Task: estimate the DFT (PBE) result for a two-dimensional structure of ScInSe3.
Answer: electron affinity 6.2 eV